{"compound": "Mg5Ir2Pt", "space_group": "P4/mmm", "method": "r²SCAN", "magnetic moment [μB/atom]": 0.00}
{"compound": "LiLaSi", "space_group": "I41md", "method": "r²SCAN", "magnetic moment [μB/atom]": 0.00}
{"compound": "Li2AgBiO4", "space_group": "P2/m", "method": "r²SCAN", "magnetic moment [μB/atom]": 0.00}
{"compound": "NaLaTiO4", "space_group": "P4/nmm", "method": "r²SCAN", "magnetic moment [μB/atom]": 0.00}
{"compound": "LaMnAl", "space_group": "Imma", "method": "r²SCAN", "magnetic moment [μB/atom]": 0.00}
{"compound": "Ba3P4O13", "space_group": "P1", "method": "r²SCAN", "magnetic moment [μB/atom]": 0.00}
{"compound": "InTaS3I", "space_group": "Cmc21", "method": "r2SCAN+rVV10", "remark": "the magnetic order is undecided", "magnetic moment [μB/atom]": 0.12}
{"compound": "MoMnP2", "space_group": "P63/mmc", "method": "r²SCAN", "magnetic moment [μB/atom]": 0.00}
{"compound": "Al4Mo3O3N6", "space_group": "P321", "method": "r²SCAN", "magnetic moment [μB/atom]": 0.00}
{"compound": "AgBiSCl2", "space_group": "Cmcm", "method": "r2SCAN+D4", "magnetic moment [μB/atom]": 0.00}
{"compound": "Ba2CaC6O6N6", "space_group": "R-3", "method": "r²SCAN", "magnetic moment [μB/atom]": 0.00}
{"compound": "Ta2Al", "space_group": "Cmmm", "method": "PBE", "magnetic moment [μB/atom]": 0.00}
{"compound": "Co3Mn7O16", "space_group": "Pm", "method": "r2SCAN+U", "magnetic moment [μB/atom]": 0.69}
{"compound": "LaCo4Ni", "space_group": "P-6m2", "method": "PBE", "magnetic moment [μB/atom]": 0.97}
{"compound": "Fe3CoN", "space_group": "Pm-3m", "method": "PBE", "magnetic moment [μB/atom]": 1.77}
{"compound": "NaMnF4", "space_group": "P21/c", "method": "r2SCAN+U+rVV10", "remark": "the magnetic order is undecided", "magnetic moment [μB/atom]": 0.67}
{"compound": "CsCaInSe3", "space_group": "Cmcm", "method": "PBE", "magnetic moment [μB/atom]": 0.00}
{"compound": "Li2LaAs2", "space_group": "P4/nmm", "method": "r2SCAN+rVV10", "magnetic moment [μB/atom]": 0.00}
{"compound": "Ba4CoO5", "space_group": "R-3m", "method": "r2SCAN+U", "magnetic moment [μB/atom]": 0.00}
{"compound": "LiCaLaF6", "space_group": "P3", "method": "r²SCAN", "magnetic moment [μB/atom]": 0.00}
{"compound": "Hf4Os3Ir", "space_group": "Im-3m", "method": "PBE", "magnetic moment [μB/atom]": 0.00}
{"compound": "LuBiSe3", "space_group": "C2/m", "method": "r2SCAN+rVV10", "magnetic moment [μB/atom]": 0.00}
{"compound": "Sr2CoRh3Si4", "space_group": "P-4m2", "method": "r²SCAN", "magnetic moment [μB/atom]": 0.00}
{"compound": "beta-HfNBr", "method": "HSEsol", "magnetic moment [μB/atom]": 0.00}